Simulation summary

Q: What does ωB97M-V/C-PCM//B3LYP-D4 with no outer waters and a literature proton hydration energy give for the loss of H⁺ from the neutral complex [TaF2(OH)3(H2O)] to give [TaOF2(OH)2(H2O)]⁻ in water (remark: the same calculation in ωB97M-V/SMD missed its lab check)?
A: The pKa (25 °C) is 3.0.

Task: estimate the r2SCAN with semicore states result for an O atom (bonded to 2 Ga and 1 Zn at 1.87 to 1.96 Å) in amorphous mixed oxide of indium, gallium and zinc in the atomic proportions 1:4:1 (quenched sample no. 7, free of defects) (remark: such values missed their lab check; a learned potential made the glass).
Answer: ¹⁷O quadrupolar coupling constant C_Q 2.78 MHz

Task: estimate the r2SCAN+rVV10//rev-vdW-DF2 result for the reaction HCHO* → HCO* + H* on Mo(110) precovered with 2.3 (EtCp) per nm² (1.75 nm² cell) (remark: the same calculation in rev-vdW-DF2 missed its lab check on clean surfaces' barriers; the clean surface's cell may differ in width).
Answer: transition-state destabilization relative to the clean surface, both energies referenced to the gas (positive = less stable) 0.30 eV

Task: estimate the harmonic transition-state theory on rev-vdW-DF2 result for the reaction AlCpI2* → AlCpI* + I* on Al-terminated Ni2Al3(10-11) (remark: this method missed its lab check on barriers; an adsorbate's ring lies on the surface, and has nearly left its metal).
Answer: 200 °C forward rate constant, log10(k/s⁻¹) 11.9, 300 °C forward rate constant, log10(k/s⁻¹) 12.1 and 400 °C forward rate constant, log10(k/s⁻¹) 12.3

Task: estimate the optB86b-vdW result for the AbC CbA-stacked ZrSSe/SnS2 heterobilayer with ZrSSe on top, ordered S-Zr-Se from the bottom (registry given bottom first, anions in caps, strained to a shared lattice constant a) (remark: not checked against measurements).
Answer: potential step (top vacuum minus bottom vacuum) -103.5 mV

Task: estimate the r2SCAN+rVV10 result for a single Al adatom on bare rutile TiO2(110) (remark: the adatom is metastable, as it's lower once it enters or rearranges the surface; may depend on the cell and k-mesh; depends on the slab's thickness).
Answer: adatom–O bond length (shortest) at the most stable site 1.80 angstrom, height above the topmost atom of the clean surface at the most stable adsorption site 0.71 angstrom, QTAIM (Bader) charge at the minimum-energy site 1.79 e and adatom local spin magnetic moment, magnitude, by Hirshfeld analysis at the energetically most favorable site 0.76 μ_B

Task: estimate the r2SCAN result for a Mo interstitial defect (Mo_{i}) in ordered Mg0.125Zn0.875Se [F-43m, cubic] (alloy with an ordered atomic arrangement) (remark: the spin is unsure; a lower state may be missing).
Answer: on-site magnetic moment of Mo in the +1 charge state, integrated over the PAW sphere 0.83 μ_B

Task: estimate the r2SCAN result for a Ge–Ti defect pair (Ge_{Si}–Ti_{Si}) in beta-trisilicon tetranitride (q = 0).
Answer: Bader charge of one N atom 4.4 Å from the defect center -2.33 e

Q: What does rev-vdW-DF2 give for loss of one Br atom from adsorbed SiBr2CH3 to the surface, forming SiBrCH3* and Br*, on Si-terminated Mo5Si3(110) (remark: this method missed its lab check; the saddle is mainly another motion than the bond's breaking)?
A: The E_a from the adsorbed reactant is 0.19 eV.

Task: estimate the TASK result for V_Si near the SiO2/Si0.75Ge0.25(110) interface (Si0.75Ge0.25 pseudomorphic to Si) (8.7 Å from interface 1 on the Si0.75Ge0.25 side, at a site with 3 Ge and 1 Si nearest neighbours) (remark: one site in one model; the same calculation in HSE06 missed its lab check).
Answer: E(0/-1) − E_V, with E_V of Si0.75Ge0.25 0.44 eV and E(-1/-2) − E_V, with E_V of Si0.75Ge0.25 0.76 eV

Task: estimate the r2SCAN + one-dimensional multiphonon theory with HSE06 coupling result for a Ge–Mg defect pair (Ge_{C}–Mg_{C}) in carbon [Fd-3m, cubic] (spin magnetic moments of 1 and 0 μB in charge states +1 and 0, respectively) (remark: it has rearranged away from the named sites; from an extrapolated curve; other routes probably dominate; depends on where the coupling is taken; such values missed their lab check badly, and real capture can be far faster).
Answer: hole capture cross-section σ_p at room temperature via direct multiphonon emission, defect charge q = 0 before capture 4e-15 cm²

Q: What does binary-encounter-Bethe (BEB) theory on G0W0 levels//ωB97X-D3(BJ) give for gaseous NbCl4 (name: niobium tetrachloride) (remark: not checked against measurements)?
A: The total EI cross section (10 eV) is 0.154 Å², the total EI cross section (12 eV) is 0.316 Å², the total EI cross section (15 eV) is 2.49 Å², the total EI cross section (20 eV) is 7.11 Å², the total EI cross section (30 eV) is 12.9 Å² and the total EI cross section (50 eV) is 17.3 Å².

Q: What does HSE06 give for interstitial nitrogen near the interface between amorphous HfO2 and the underlying amorphous In3GaZn2O8 (0.6 Å into the amorphous In3GaZn2O8 from interface 2, bonded to 2 O at charge +3, bonded to 2 Hf + 1 In + 1 O at charge -1) (remark: one site in one model; one charge is only metastable; the glass itself may hold the carrier; includes a wider rearrangement of the stack; this method missed its lab check)?
A: The ε(0/-1) − E_VBM, a-In3GaZn2O8 is 2.54 eV, the conduction band minimum of amorphous In3GaZn2O8 minus the (0/-1) charge transition level is -0.28 eV, the ε(0/-1) − E_VBM, a-HfO2 is 2.53 eV and the conduction band minimum of amorphous HfO2 minus the (0/-1) charge transition level is 3.03 eV.

Task: estimate the BEEF-vdW on rev-vdW-DF2 geometries result for an ordered monolayer of the alkyne C14H26 (R-C≡CH → RCC* + ½ H2, R = dodecyl) on bare Rh(111) (remark: not checked against measurements; a small difference, which magnifies errors).
Answer: energy change per molecule added on taking the packing density from 4.02 to 4.60 per nm² (negative if energy is released) -2.2 eV and energy change per molecule added on taking the packing density from 4.60 to 5.36 per nm² (negative if energy is released) -2.5 eV

Q: What does PBEsol give for polar orthorhombic (Pca21) ZrO2 with Ca on 6.25% of the cation sites and Ta on 12.5% of the cation sites (stress-free, one quasi-random Zr26Ta4Ca2O64 cell, single domain, axis 1 the long one and 3 along the polarization as counted from fluorite) (remark: not checked against measurements)?
A: The e33 piezoelectric coefficient is -1.30 C/m², the e31 piezoelectric coefficient is -1.57 C/m², the e32 piezoelectric coefficient is -1.66 C/m², the e15 piezoelectric coefficient is -0.14 C/m² and the e24 piezoelectric coefficient is 1.02 C/m².

Task: estimate the optB86b-vdW on r2SCAN geometries result for potassium incorporated on the titanium sublattice in TiC [Fm-3m, cubic] (chemical-potential range limited by precipitation of the pure elements or by vacancies forming spontaneously, without other compounds as competing phases) (remark: not checked against measurements).
Answer: defect formation energy of dissolved K, Ti-rich chemical potentials, bulk K reference 10.27 eV and defect formation energy of dissolved K, C-rich chemical potentials, bulk K reference 9.41 eV

Q: What does PBEsol give for a supported Mn_5 cluster on θ-TaN(0001) terminated by a complete NH layer at the next N positions (lowest-energy flat-lying configuration) (remark: an idealized termination; the flat form isn't level)?
A: The d_min(Mn-Mn) in the cluster is 2.29 angstrom, the shortest distance to a surface N atom is 1.90 angstrom, the overall charge state of the cluster from Bader charge analysis is 2.85 e, the m_s of the cluster (Hirshfeld, net) is 0.5 μ_B and the E_adh (vs. isolated cluster at its as-adsorbed geometry, positive if bound) is 7.42 eV.

Task: estimate the PBEsol ΔSCF on HSE06 geometries result for a Si atom (bonded to 1 O at 1.66 Å and 3 Si at 2.38 to 2.47 Å; 2.0 Å from the defect's centre; 0.4 Å into the Si0.75Ge0.25 from the Si0.75Ge0.25/SiO2 interface at the channel's upper face) at an O vacancy with added F (charge -1; 0.6 Å into the amorphous SiO2 from the Si0.75Ge0.25/SiO2 interface at the channel's upper face) in a stack of HfO2/SiO2/strained-Si0.75Ge0.25(001) stack (Si in-plane lattice parameter) (remark: atoms' shifts narrowly missed their lab check; one small model of the interface; the alloy is an ordered stand-in; the frozen core made Si's shifts 12% too large in test molecules).
Answer: Si 2p core-level shift (CLS) referenced to the same atom in the defect-free cell -1.08 eV, Si 2p core-level shift in the initial-state approximation, with respect to the same atom in the absence of the defect -0.68 eV and contribution of final-state screening to the silicon 2p XPS shift compared with the same atom without the defect -0.40 eV

Task: estimate the HSE06 result for Tc on Ga's site in beta-Ga2O3 [C2/m] (charge +1, spin 3/2, on the Ga site with 6 O at a mean 2.00 Å, about Cs symmetry, nucleus: Ga with 6 O at 1.91 to 2.13 Å, 3.14 Å from the atom with the most spin, mean of 2 alike) (remark: the isotropic part lacks core polarization).
Answer: principal value of A(⁶⁹Ga) closest to zero 22.9 MHz, intermediate-magnitude principal value of the ⁶⁹Ga hyperfine tensor 23.0 MHz and ⁶⁹Ga principal hyperfine coupling constant (largest in magnitude) 26.1 MHz

Q: What does r2SCAN give for the recoil ejection of TiH from the surface of initially clean TiN(100) surface with H added to a coverage of 5.6 × 10¹⁴ cm⁻² (TiH kicked collectively along the outward normal, 4 Ti–N + 1 Ti–H bonds to the surface, Ti depth 2.19 Å below the top atom, cell area 0.71 nm², 0 K)?
A: The mean Ti-N bond length between it and the substrate before the kick is 2.11 angstrom, the d(Ti–H) for the bond to the surface before the kick is 2.10 angstrom, the length of the group's internal Ti-H bond before the kick is 1.78 angstrom, the net Bader charge on the group before the kick is 1.22 e, the Bader charge on the kicked Ti atom before the kick is 1.76 e and the mean Bader charge on the bonded H neighbors before the kick is -0.68 e.

Q: What does DD-RSH-CAM give for a Ta interstitial defect (Ta_{i}) in ordered ZnSe0.25S0.75 [P-43m, cubic] (alloy with an ordered atomic arrangement) (remark: a lower state may be missing; spin-orbit coupling matters here, and is left out; less sure for a partly filled d or f shell; a charge may not be stable; an unsure finite-size correction; this method missed its lab check)?
A: The (5+/4+) thermodynamic transition level above the valence band edge is 0.01 eV and the (5+/4+) thermodynamic transition level below the conduction band edge is 3.70 eV.

Q: What does PBEsol on rescaled r2SCAN geometries give for a freestanding 1.24-nm-thick (111)-oriented thin film of titanium disilicide [Fddd, orthorhombic] (cell setting a shortest and c longest, 20 layers thick, Si termination top and bottom with the cut 0.28 Å above the next Si layer, ordered adsorbed F at 4.4 nm⁻² on the top side only)?
A: The density of states at the Fermi energy per conductor atom is 0.513 states/(eV atom).

Q: What does harmonic transition-state theory on RPBE//rev-vdW-DF2 give for loss of one F atom from adsorbed Al(CH3)F2 to the surface, forming Al(CH3)F* and F*, on Al-terminated NiAl(100)?
A: The 200 °C forward rate constant, log10(k/s⁻¹) is 9.7, the 300 °C forward rate constant, log10(k/s⁻¹) is 10.3, the 400 °C forward rate constant, log10(k/s⁻¹) is 10.7, the log10(k_rev/s⁻¹) at 300 °C, per site at unit coverages is 9.2 and the log10 of the fraction of gas-phase collisions with the surface that lead to reaction at 300 °C is 0.0.

Task: estimate the DD-r2SCAN result for Hg replacing In (Hg_{In}) in bixbyite indium sesquioxide (In site, CN = 6 (O), d_avg = 2.19 Å, M = 1 μB (q = 0), 0 μB (q = -1)) (remark: such barriers missed their lab check, and real ones can be far lower).
Answer: electron capture barrier E_b (classical, CCD, initial charge state q = 0) 0.09 eV and Marcus activation energy for electron capture by the defect in charge state 0 0.13 eV